{"formula": "Sr2Au3CuGa4", "sg": "C222", "case": "neutral Au vacancy (4-fold site), 30-atom cell, from the pure elements", "xc": "PET-OMAD-S (machine-learned potential)", "formation energy [eV]": 1.3}